Computed values

With DFT-PBEsol, we obtain for tetragonal NbS2 (No. 136) a formation energy from the elements of -1.0 eV/atom. Experimentally, NbS2 (phase not stated) has a formation enthalpy of -356 kJ/mol (298.15 K). With DFT-PBE, we obtain for tetragonal BaPbTi2O6 (No. 107) a formation energy from the elements of -2.7 eV/atom. Calculations on Mg3ZnS4 (P-43m) with PET-OMat-S (machine-learned potential) yield a formation energy from the elements of -1.3 eV/atom. Calculations on Ga4Sb3As (P-43m) with MACE-MPA-0 (machine-learned potential) yield a formation energy from the elements of -0.2 eV/atom. Calculations on monoclinic PdIr3Co6 (No. 6) with SevenNet-0 (machine-learned potential) yield a formation energy from the elements of 0.1 eV/atom. Calculations on tetragonal Fe2PtNi3 (No. 123) with WC (remark: doubtful: it includes the strain energy of another functional's geometry) yield a formation energy from the elements of 0.0 eV/atom. With DFT-PBE, we obtain for rhombohedral CoNiO3 (No. 161) a formation energy from the elements of -0.9 eV/atom. With MS2, we obtain for Ba4ZrTiSn2O12 (I4/mmm) (remark: doubtful: it includes the strain energy of another functional's geometry) a formation energy from the elements of -2.9 eV/atom. Calculations on monoclinic Sn4Ge3 (No. 12) with DFT-PBE yield a formation energy from the elements of 0.2 eV/atom. Calculations on tetragonal Ba4HfZrPb2O12 (No. 139) with MACE-MPA-0 (machine-learned potential) yield a formation energy from the elements of -2.6 eV/atom. With DFT (LDA), we obtain for rhombohedral Li2TaNbO6 (No. 146) (remark: doubtful: it includes the strain energy of another functional's geometry) a formation energy from the elements of -3.0 eV/atom. With DFT-PBEsol, we obtain for rhombohedral SnSi6C7 (No. 160) a formation energy from the elements of 0.0 eV/atom. With DFT (LDA), we obtain for high-temperature clinoenstatite (MgSiO3) (remark: doubtful: it includes the strain energy of another functional's geometry) a formation energy from the elements of -3.2 eV/atom. In experiments on MgSiO3 (enstatite, Pbca), the formation enthalpy is -1548.9 kJ/mol (298 K). Calculations on CdHgSeTe (R3m) with PBE+D3 (remark: doubtful: it includes the strain energy of another functional's geometry) yield a formation energy from the elements of -0.3 eV/atom. With DFT-PBE, we obtain for Y2Sc4AlN7 (Imm2) a formation energy from the elements of -1.6 eV/atom. With LAK, we obtain for cubic CsKSiF6 (No. 216) a formation energy from the elements of -3.4 eV/atom.